Calculated properties

Ti4CoAlN2 [No. 187] / WC / DOS near EF (about ±0.2 eV) 0.741 states/eV per atom